Q: What does HSE06 give for vacancy-assisted diffusion of substitutional Sc on B sites in c-BN (path: the lowest for long-range travel, charge -3) (remark: not checked against measurements)?
A: The barrier height for migration is 4.55 eV, the migration volume (positive if pressure raises the barrier) is 0.2 Å3, the strain derivative of the migration barrier for biaxial strain in the (001) plane (tensile positive), minimum over orientations is -140 meV/%, the biaxial strain sensitivity of the activation energy for migration, (001) plane, tension positive, signed maximum over orientations is 240 meV/%, the smallest signed change in migration barrier per unit tensile strain over all orientations, uniaxial stress along [110] is -211 meV/% and the (∂E_m/∂ε)_max over orientations, uniaxial stress along [110], tension positive is 231 meV/%.

Q: What does GGA-PBEsol give for diffusion of the pair of substitutional Cu and a vacancy on Al sites along the Σ11 (113)[1-10] symmetric tilt grain boundary in L12 Al3Sc (remark: not checked against measurements; a lower path may exist)?
A: The E_m along [1-10] is 0.84 eV, the E_m along [33-2] is 1.30 eV, the migration barrier along the easiest direction, referenced to bulk is -0.32 eV and the migration barrier in the easiest direction minus the bulk's, plus the segregation energy is -0.21 eV.

Q: What does PBEsol on r²SCAN geometries give for Ga migration by the interstitial mechanism in TiAlN2 [I41/amd] (an ordered alloy) (remark: not checked against measurements; a lower, disordered structure isn't counted)?
A: The E_m along [001] is 0.69 eV, the migration energy for three-dimensional diffusion is 0.87 eV and the solution energy at the highest saddle point, relative to bulk Ga is 11.37 eV.

Task: estimate the RPBE on r²SCAN geometries result for interstitial Na (Na_i) diffusion in Ni2Si [Pnma, #62] (axes b < a < c) (remark: not checked against measurements; the whole cell distorts, so it may depend on the cell's size).
Answer: E_m along [010] 1.28 eV, migration energy for three-dimensional diffusion 1.73 eV and solution energy at the highest saddle point, relative to bulk Na 6.21 eV

Q: What does RPBE on r²SCAN geometries give for vacancy-assisted Pt migration in TaN [P-62m, #189] (on Ta's site, paired with a vacancy of Ta) (remark: not checked against measurements; activation energies built on it missed their lab check)?
A: The E_m along [001] is 3.35 eV, the upper limit on the migration energy for diffusion in all three dimensions is 5.12 eV and the energy of the highest solute–vacancy exchange transition state above the lowest-energy solute–vacancy pair is 3.18 eV.

Q: What does GGA-PBEsol give for vacancy-mediated diffusion of substitutional Cu paired with a vacancy on the Al sublattice along the Σ3 (111)[1-10] symmetric tilt boundary of CsCl-type IrAl (remark: not checked against measurements)?
A: The E_m along [1-10] is 1.16 eV, the E_m along [11-2] is 1.16 eV, the migration barrier along the easiest direction, referenced to bulk is -1.39 eV and the migration barrier in the easiest direction minus the bulk's, plus the segregation energy is 1.15 eV.

Q: What does RPBE give for diffusion of the pair of substitutional Si and a vacancy on Cu sites along the Σ5 (310)[001] symmetric tilt grain boundary in θ-CuAl2 (remark: not checked against measurements; the defect's lowest form includes an antisite, and might come apart; a path might leave an antisite behind; a lower path may exist)?
A: The E_m along [001] is 1.05 eV, the E_m along [1-30] is 2.07 eV, the migration barrier along the easiest direction, referenced to bulk is 0.16 eV and the migration barrier in the easiest direction minus the bulk's, plus the segregation energy is -0.22 eV.

Q: What does PBEsol on r²SCAN geometries give for interstitial Mo (Mo_i) diffusion in HfC [Fm-3m, #225] (remark: not checked against measurements)?
A: The migration energy for three-dimensional diffusion is 0.66 eV and the solution energy at the highest saddle point, relative to bulk Mo is 10.63 eV.

Q: What does RPBE give for diffusion of the pair of substitutional S and a vacancy on Al sites in bulk CsCl-type RhAl (remark: not checked against measurements)?
A: The migration energy (E_m) is 1.87 eV.

Q: What does r²SCAN give for vacancy-assisted diffusion of substitutional Ga on Zn sites in zinc-blende ZnS [F-43m, #216] (path: the lowest for long-range travel, charge -1) (remark: not checked against measurements)?
A: The barrier height for migration is 1.62 eV, the migration volume (positive if pressure raises the barrier) is -4.5 Å3, the strain derivative of the migration barrier for biaxial strain in the (001) plane (tensile positive), minimum over orientations is -33 meV/%, the biaxial strain sensitivity of the activation energy for migration, (001) plane, tension positive, signed maximum over orientations is 118 meV/%, the smallest signed change in migration barrier per unit tensile strain over all orientations, uniaxial stress along [110] is -17 meV/% and the (∂E_m/∂ε)_max over orientations, uniaxial stress along [110], tension positive is 74 meV/%.

Q: What does r²SCAN give for interstitial Pd (Pd_i) diffusion in Ta [Im-3m, #229] (remark: not checked against measurements; activation energies built on it missed their lab check)?
A: The migration energy for three-dimensional diffusion is 0.14 eV.

Q: What does r²SCAN give for interstitial Fe (Fe_i) diffusion in WN [Pm-3m, #221] (remark: not checked against measurements; a lower path may be missing)?
A: The migration energy for three-dimensional diffusion is 6.93 eV and the solution energy at the highest saddle point, relative to bulk Fe is 7.54 eV.

Task: estimate the r²SCAN result for interstitial Sb (Sb_i) diffusion in ZrB2 [P6/mmm, #191] (remark: not checked against measurements).
Answer: migration barrier within the (001) plane 3.30 eV, upper limit on the migration energy for diffusion in all three dimensions 6.08 eV, energy of the true interstitial relative to the lowest-energy configuration, in which it occupies a host site 3.58 eV and activation energy for migration as a true interstitial, with no stop on a host atom's site 2.87 eV

Q: What does r²SCAN give for vacancy-assisted Ta migration in AlSc [Pm-3m, #221] (on Sc's site, paired with a vacancy of Sc) (remark: not checked against measurements; activation energies built on it missed their lab check)?
A: The migration energy for three-dimensional diffusion is 1.89 eV and the energy of the highest solute–vacancy exchange transition state above the lowest-energy solute–vacancy pair is 1.89 eV.

Task: estimate the GGA-PBEsol result for diffusion of the interstitial F in bulk tetragonal MoSi2 (remark: the same calculation in r2SCAN missed its lab check).
Answer: migration energy (E_m) 0.24 eV

Q: What does r²SCAN give for diffusion of the interstitial F along the coincidence interface of tetragonal MoSi2(110) with Ta-terminated WC-type TaN(0001) (matched at 4:9 surface cells, rotated by 0.1°, TaN strained by 2.8% and 2.5%) (remark: this method missed its lab check; an idealized interface)?
A: The E_m along [-111] is 2.45 eV, the in-plane hopping barrier perpendicular to [-111] is 2.45 eV, the migration barrier along the easiest direction, referenced to bulk is 1.98 eV and the migration barrier in the easiest direction minus the bulk's, plus the segregation energy is -1.97 eV.